We ran PET-OMat-S (machine-learned potential) on Co2Fe2VMnSi2 (No. 115) and found that its volume is 11.1 Å³ per atom.